Computed values

With LAK, we obtain for KLa2RuO6 in C2/m (remark: not the ground state) a net magnetic moment μ of 0.30 μB/atom.